{"compound": "GeH(GeH₃)₂-GeH₃ germanium cluster model with its Ge-Ge bond oxidized by peroxyacetic acid and HF in aqueous solution", "system": "3 more explicit waters, c(etchant) = 1 mol/L, etchant preassembled, oxidation in one step", "method": "ωB97M-V/SMD//B3LYP-D4", "remark": "this method missed its lab check; the change with temperature is unreliable; B3LYP-D4 and ωB97M-V disagree, so the saddle may be misplaced; probably too high, as this functional overestimates saddles with a long O-O bond; ωB97M-V's barriers for Ge and SiGe are far above those from measured etch rates", "activation free energy at 80 °C (largest rise from the reactants or any earlier minimum) [kJ/mol]": 154.9, "decadic logarithm of the Eyring–Polanyi rate per bond in s⁻¹ at 80 °C with the pre-formed etchant complex at 1 mol dm⁻³": -10.1}